According to GGA-PBEsol, a (110)-oriented InRh2Fe surface (Fm-3m) (film 6.5 angstroms in thickness) has a density of states within about 0.2 eV of the Fermi energy of 0.708 states/eV per atom, a degree of spin polarisation around E_F of -38.99 % and a largest local magnetic moment (spin contribution) of 3.274 μB.

At the GGA-PBEsol level, ordered Ga0.6Al0.4As0.8Sb0.2 (Cm) shows a directionally averaged hole effective mass (harmonic mean) of 0.126 mₑ.

According to HSE, a (100)-oriented Sc2La2Sb2P surface (I4/mmm) (film 4.8 angstroms in thickness) has a work function of 2.89 eV.

According to ωB97X, Gd2O3 (C2/m) has a largest local magnetic moment (spin contribution) of 6.831 μB.

At the GGA-PBEsol level, Ti3VN2 (Imma) shows a formation energy per atom of -1.38 eV atom⁻¹.

According to HSE, neutral O in an interstitial position in SnRu2Zr (P4/mmm) (pure-element reservoirs, 32-atom supercell) (remark: doubtful: it includes the strain energy of another functional's geometry) has an E_form of -0.70 eV.

According to HSE, a Sb atom occupying a Te lattice site (site 3 of 5) in low-temperature triclinic IrTe2 (1 out of 30) has a density of states within about 0.4 eV of the Fermi energy of 0.331 states/eV per atom.

According to HSE, GaCr4 (I4/m) has a density of states within about 0.4 eV of the Fermi energy of 0.417 states/eV per atom.